Computed values

A Zn atom (bonded to 4 O at 1.95 to 2.00 Å) in InGaZnO4 (amorphous, low density, 5.53 g/cm³) (defect-free, quenched sample 1) was studied in r²SCAN (remark: such values missed their lab check; a learned potential made the glass), where its nuclear quadrupole coupling constant C_Q of ⁶⁷Zn equals -15.7 MHz and its electric field gradient asymmetry parameter equals 0.57.